First-principles data

optB88-vdW gives IrPdNi₄Ge₄Si₂ [I4mm, No. 107] a D(E) averaged from about 0.4 eV below to about 0.4 eV above EF of 0.470 states/eV per atom.
HSE06 predicts that TiAl₄ [I4/m, No. 87] has an enthalpy of formation of -0.23 eV/atom.